Calculated properties

Crystal & Space group & Method & Largest principal refractive index at 1310 nm \\
\hline
monoclinic LaCuSe2 & P2_1/c, no. 14 & r²SCAN with the gap of HSE06, with independent particles & 3.05 \\
rhombohedral MgTiN2 & R-3m, no. 166 & r²SCAN with the gap of HSE06, with independent particles & 3.16 \\
Sr3AlAs3 & Cmce & r²SCAN with the gap of HSE06, with independent particles & 2.91 \\
tetragonal Al2SiTe & I-42d, no. 122 & r²SCAN with the gap of HSE06, with independent particles & 3.14 \\
monoclinic CuCd2InS4 & Cm, no. 8 & r²SCAN with the gap of HSE06, with independent particles & 2.62 \\
tetragonal SiTe2 & I-42d, no. 122 & r²SCAN with the gap of HSE06, with independent particles & 3.15 \\
orthorhombic K2NaGaAs2 & Ibam, no. 72 & r²SCAN with the gap of HSE06, with independent particles & 2.85 \\
tetragonal SrBe2N2 & I4/mcm, no. 140 & r²SCAN with the gap of HSE06, with independent particles & 2.16 \\